First-principles data

## ordinary Si-Si bond in the interfacial region of SiO2 on relaxed Si0.5Ge0.5(001), 0.7 Å into the Si0.5Ge0.5 from interface 2, total charge 0, reaction: Si-Si + HF → Si-F + H-Si
HSE06 results
remark: one path at one site in one model; not checked against measurements
formation energy of the initial state from the neutral site and gas-phase HF: 0.18 eV
saddle-point energy relative to the neutral site and HF at infinite separation: 1.82 eV
final-state energy on the reaction path, measured from the unreacted neutral site and isolated HF: 0.09 eV

## O vacancy in the near-interface region of the SiO2/4H-SiC stack with polar interfaces, model 3, 0.6 Å into the amorphous SiO2 from interface 2, the C face, (000-1), of 4H-SiC against SiO2, total charge 0, reaction: Si-C + HF → Si-F + H-C
HISS results
remark: one path at one site in one model; an end point may not be fully relaxed; may include a change elsewhere in the stack; not checked against measurements
formation energy of the initial state from the neutral site and gas-phase HF: -0.01 eV
saddle-point energy relative to the neutral site and HF at infinite separation: 2.70 eV
final-state energy on the reaction path, measured from the unreacted neutral site and isolated HF: -0.88 eV